PdPb2Sn2 in P2/c, (100) surface, 6.0 Å film by PBE (remark: doubtful) => density of states within about 0.2 eV of the Fermi energy 0.403 states/eV per atom
NaCu4S2O2 in P3m1, trigonal by MACE-MPA-0 (machine-learned potential) => E_f -0.46 eV atom⁻¹
CrVO3 in R3c, rhombohedral, Vac_{Cr}^{0}, 40-atom cell by PBEsol => mean outward relaxation of the nearest neighbours around the defect 0.083 Å, max. displacement of host atoms 0.129 Å
NbSSe in P-6m2, hexagonal, V_{Nb}^{0} (site 3 of 3), 36-atom cell by PBE+D3(BJ) => mean outward relaxation of the nearest neighbours around the defect -0.082 Å, max. displacement of host atoms 0.083 Å
NbW2Si6 in Fmmm, orthorhombic by rev-vdW-DF2 (remark: doubtful: it includes the strain energy of another functional's geometry) => E_f -0.36 eV atom⁻¹
Ga2O3 in P-1, triclinic, O_{i}^{0}, 30-atom cell, Ga-rich by PBE => formation enthalpy 5.29 eV
InGaSeTe in R3m, neutral Te-on-In antisite, under +1% of biaxial strain in the (0001) plane (on the ordered crystal's own axes), 28-atom cell by PBE+D3(BJ) => mean outward relaxation of the nearest neighbours around the defect 0.118 Å, max. displacement of host atoms 0.465 Å
alpha-cristobalite SiO2 in P41212, (001) surface, 10.7 Å film by PBE => nearest-neighbor distance averaged over all atoms 1.600 Å, film thickness t from the outermost nuclear positions 9.861 Å, shortest interatomic distance 1.523 Å
W3MoSi8 in Immm, orthorhombic, (010) face, 11.8 Å film by r2SCAN => electron work function 4.61 eV
1T-HfSe2, free-standing 2D crystal, 1 layer by GLLB-SC => calculated VBM–CBM gap 1.26 eV [experimental value: bulk HfSe2 (P-3m1): band gap 1.13 eV]
Cu2AlGaO4 in P-3m1, Hg substituting for Cu, 1 in 8 by r2SCAN (remark: doubtful: it includes the strain energy of another functional's geometry) => substitution energy 2.06 eV
Ga4AlN3P2 in R3m, rhombohedral, (11-20) face, 6.8 Å film by PBEsol => calculated VBM–CBM gap 1.27 eV